Computed values

Within HSE06@PBE, a 2D sheet of Pt4S4TeSe3 (remark: doubtful) is found to have an E_vac − E_VBM of 6.63 eV. Within PBE0@PBE, a 2D sheet of WMoS2Se2 in #8 (layer number N = 1) is found to have an E_vac − E_VBM of 6.00 eV. Within DFT (LDA), the (110) surface of 3C-SiC in F-43m (6.2 Å film, hydrogen-capped) is found to have an E_vac − E_VBM of 5.33 eV. the (110) chalcopyrite ZnSiP2 surface (7.6 Å thick film) was studied in DFT-PBE, where its E_vac − E_VBM equals 5.54 eV. the (010) ordered Sb2Se0.5Te2.5 surface in #12 (4.2 Å thick film) was studied in DFT-PBEsol, where its E_vac − E_VBM equals 4.84 eV. Within DFT (LDA), a 2D sheet of BiSbSeTe2 in #6 (2L) (remark: doubtful) is found to have an E_vac − E_VBM of 5.05 eV. The (11-20) surface of MgZnSSe in R3m (4.0 Å film) was studied in DFT-PBEsol, where its E_vac − E_VBM equals 6.10 eV. The (100) surface of Zn5S2Se2Te in Imm2 (4.0 Å film) was studied in HSE03, where its E_vac − E_VBM equals 5.57 eV. Within DFT-PBEsol, the (010) ordered NbAs0.5P0.5 surface in #7 (14.3 Å thick film) is found to have an E_vac − E_VBM of 4.10 eV. Within rev-vdW-DF2, a 2D sheet of SrSbSe3 in #148 (layer number N = 1) is found to have an E_vac − E_VBM of 6.15 eV. Within DFT-PBEsol, a 2D sheet of ordered SiSe1.5S0.5 is found to have an E_vac − E_VBM of 6.05 eV. A 2D sheet of BiSbSe3 in #160 (2L) was studied in r²SCAN+D3(BJ) (remark: doubtful), where its E_vac − E_VBM equals 5.46 eV. the (10-10) wurtzite ZnSe surface in #186 (10.4 Å thick film) was studied in DFT-PBE, where its E_vac − E_VBM equals 5.65 eV. In experiments on ZnSe (F-43m), the ionisation energy is 6.82 eV (vacuum-cleaved surface). Within PBE+D3(BJ), a 2D sheet of W3MoS7Te in #8 (layer number N = 1) (remark: doubtful) is found to have an E_vac − E_VBM of 5.22 eV. the (100) In2AlP2Sb surface in #44 (6.3 Å thick film) was studied in DFT-PBEsol, where its E_vac − E_VBM equals 4.92 eV. Within DFT-PBEsol, the (11-20) surface of In3PAs2 in P3m1 (8.5 Å film) is found to have an E_vac − E_VBM of 5.02 eV. the (11-20) CsSbF6 surface in #148 (7.6 Å thick film) was studied in DFT-PBE, where its E_vac − E_VBM equals 9.46 eV. Within SCAN, the (010) Sr3As4 surface in #43 (8.9 Å thick film) is found to have an E_vac − E_VBM of 3.40 eV. The (010) surface of AlNbO4 in Pbcn (16.9 Å film) was studied in DFT (r2SCAN), where its E_vac − E_VBM equals 7.08 eV. Within r²SCAN+D3(BJ)-ATM, the (110) surface of KF in Fm-3m (15.0 Å film) is found to have an E_vac − E_VBM of 5.93 eV. Experimentally, KF (Fm-3m) has an ionisation energy of 10.44 eV (photoelectric threshold). Within hybrid DFT (HSE06), the (001) CaMoO4 surface in #88 (11.1 Å thick film) is found to have an E_vac − E_VBM of 8.44 eV. The (001) facet of hydrophilite (CaCl2) (10.3 Å thick film) was studied in rSCAN, where its E_vac − E_VBM equals 7.13 eV. The (100) surface of MgCdF4 in Cmmm (3.5 Å film) was studied in DFT-PBEsol, where its E_vac − E_VBM equals 6.97 eV. the (11-20) ordered CdS0.2Se0.8 surface in #160 (4.3 Å thick film) was studied in DFT-PBE, where its E_vac − E_VBM equals 5.81 eV.